Calculated properties

N impurity in the bcc-W Σ3(110) twist GB, one solute atom per 0.85 nm² by DFT-PBEsol (remark: the same calculation in r2SCAN missed its lab check) → segregation energy from an interstitial site in bulk W (negative if bound) (most stable site) -1.67 eV